Compound; Space group; Method; Near-Fermi-level density of states (DOS, window half-width ≈ 0.4 eV) [states/eV per atom]
Hf2CN; R-3m; GGA-PBE; 0.210